Computed values

Q: What does DFT-r2SCAN give for V12PdSn3 (Pmmm)?
A: The average QTAIM atomic volume of V is 12.8 Å^3, the average QTAIM atomic volume of Pd is 21.0 Å^3 and the average QTAIM atomic volume of Sn is 22.5 Å^3.

Q: What does r2SCAN+rVV10 give for AgGe3Te4 (Imm2)?
A: The average QTAIM atomic volume of Ag is 20.4 Å^3, the average QTAIM atomic volume of Ge is 19.7 Å^3 and the average QTAIM atomic volume of Te is 31.4 Å^3.